Calculated properties

## an SnS-type monolayer of SnSiSSe (Si and S above, Sn and Se below), in a form that is relaxed from a start with the two planes slid opposite ways, and the metals close together between the chalcogens, on the polar form's lattice
DFT (PBEsol) results
remark: not checked against measurements; the gap closes away from the polar form, so it's sensitive to the k-mesh
energy difference ΔE relative to the polar phase: -411.30 meV per 4-atom cell